Cl diffusion along the coincidence interface of Mo(110) with bcc Ta(110), 9:8 surface unit cells, twist angle 19.5°, in-plane strain in Ta of 1.1% and 1.1% / DFT-PBEsol (remark: the same calculation in r2SCAN missed its lab check; an idealized interface; metastable, as the host can rebuild around the defect; an atom of the conductor has entered the other material) / energy of the Cl–vacancy complex on Mo sites above the most stable Cl configuration there: 0.94 eV